Computed values

Formula & System & Theory & Remark & Ge 3d5/2 XPS binding energy referred to the vacuum level of the surface before adsorption and calibrated to a single measured peak [eV] & Ge 3d5/2 chemical shift referenced to the substrate's own Ge 3d5/2 line [eV] & Ge 3d5/2 core-level shift excluding final-state screening, relative to the same line of the substrate [eV] & Final-state contribution to the Ge 3d5/2 core-level shift relative to the substrate peak [eV] \\
\hline
bare Ge(100), with buckled dimers (p(2×2)) & surface Ge atom (bonded to 3 Ge, and to Hf of the adsorbate; 0.3 Å below the adsorbate-free surface's top heavy atom) beside intact adsorbed HfCl4, coverage 0.78 per nm² & r2SCAN ΔSCF on r2SCAN+rVV10 geometries & its lab check passed, but had no case like this; a 3p hole stands in for the 3d one & 33.49 & -0.31 & -0.30 & -0.01 \\